Simulation summary

Al on Ga's site with added H near the interface of amorphous SiO2 on β-Ga2O3(-201), site 2.5 Å deep in the β-Ga2O3 layer from interface 1 by TASK (remark: one site in one model; shallow levels aren't counted) -> stable charge across the gap of β-Ga2O3 1 e